DFT results

Crystal	Symmetry	Case	Functional	Remark	Result
CuAlTeSe	No. 9	temperature: 300, mass of: Se, mass: 32.1	Boltzmann equation in r2SCAN, with Se's mass set to 32.1	-	relative coherence contribution to the lattice thermal conductivity at 300 K (BTE, r2SCAN, one element's mass changed) 1.03 %; r2SCAN BTE 4ph share of heat-carrying phonon scattering at T = 300 K with mass substitution on one element 12.4 %; phonon mean free path at 50% cumulative lattice thermal conductivity at 300 K (BTE, r2SCAN, one element's mass changed) 204.7 nm; lattice thermal conductivity along the a axis at 300 K from the Boltzmann transport equation in r2SCAN with the atomic mass of one element changed 6.94 W m-1 K-1; r2SCAN lattice thermal conductivity κ_lat in the b direction at 300 K from the Boltzmann transport equation with one element's mass altered 6.67 W m-1 K-1; c-axis lattice thermal conductivity at 300 K from the Boltzmann transport equation in r2SCAN with the atomic mass of one element altered 7.80 W m-1 K-1
Zr-Co-In compound Zr5CoIn3	No. 193	-	DFT-r2SCAN	the magnetic order is undecided	magnetic moment 0.1 μB per atom
K-Pt-Cd compound K3Pt4Cd4	No. 217	-	DFT-r2SCAN	-	formation energy per atom -0.3 eV atom⁻¹
Pb5Bi2Te8	P-3m1	-	r2SCAN+rVV10	-	magnetic moment 0.0 μB per atom
PbO2	Pnma	(100) surface	DFT-r2SCAN	-	E_vac − E_F 7.2 eV
magnesium mercury cadmium selenide (MgHgCd2Se4)	No. 121	temperature: 300, mass of: Hg, mass: 112.4	Boltzmann equation in r2SCAN+rVV10, with Hg's mass set to 112.4	-	relative coherence contribution to the lattice thermal conductivity at 300 K (BTE, r2SCAN, one element's mass changed) 6.76 %; r2SCAN BTE 4ph share of heat-carrying phonon scattering at T = 300 K with mass substitution on one element 33.2 %; phonon mean free path at 50% cumulative lattice thermal conductivity at 300 K (BTE, r2SCAN, one element's mass changed) 57.8 nm; lattice thermal conductivity along the a axis at 300 K from the Boltzmann transport equation in r2SCAN with the atomic mass of one element changed 1.67 W m-1 K-1; r2SCAN lattice thermal conductivity κ_lat in the b direction at 300 K from the Boltzmann transport equation with one element's mass altered 1.67 W m-1 K-1; c-axis lattice thermal conductivity at 300 K from the Boltzmann transport equation in r2SCAN with the atomic mass of one element altered 1.71 W m-1 K-1
K2Mg2Be3F12	P213	-	DFT-r2SCAN	-	calculated bandgap energy 8.1 eV
calcium magnesium antimonide (CaMgSb2)	No. 62	-	DFT-r2SCAN	-	volumetric mass density 4.56 g/cm3; decomposition energy ΔE_d (compound minus competing phases) 50 meV/atom; cohesive energy per atom 3.00 eV atom⁻¹; total density of states (TDOS) at E_F 0.04 per eV per atom
La-Pd-Sn compound La3Pd2Sn3	No. 63	-	DFT-r2SCAN	-	magnetic moment 0.0 μB per atom
ordered Zr0.75Ti0.25N	No. 221	-	DFT-r2SCAN	-	average volume per atom 12 Å³ per atom
LiAlSnSe4	I-4	-	r2SCAN+rVV10	-	magnetic moment 0.0 μB per atom
potassium niobium oxide (KNb4O6)	No. 123	-	r2SCAN, from the Fermi surface	-	mean plasma frequency 3.49 eV
CdZnTe2	I-42d	-	ensemble Monte Carlo (on r2SCAN's valleys corrected by HSE06)	-	(v_peak − v_d(2E_peak))/v_peak for electrons 31 %; peak drift velocity v_p of electrons 1.46 10⁷ cm/s; field required for 90% of maximum electron velocity 10 kV/cm; electron mobility parallel to the electric field (Monte Carlo) 1400 cm²/Vs; electric field at peak electron drift velocity 13 kV/cm; average energy per electron in an electric field of 100 kV/cm 1.105 eV
copper tungsten selenide (Cu2WSe4)	No. 121	-	HSE06, with r2SCAN's spin-orbit correction	-	calculated bandgap of the photodiode absorber 1.91 eV
Cd2Si2AsP3	C2	-	phonons at Γ and the response to a field (r2SCAN)	-	static dielectric constant used in AMSET 12.5; effective polar optical phonon energy 34 meV
CsW(PO4)2	C2/m	-	DFT-r2SCAN	-	bulk modulus K 36 GPa